DFT results

1. Sr3Pd2Bi3 (Cmcm), (170) surface: r2SCAN surface energy per unit area 0.6 J m-2
2. lithium nickel oxide (LiNi2O4) (Imma), (103) facet: r2SCAN+U+rVV10 (remark: may be polar) surface energy per unit area 1.6 J m-2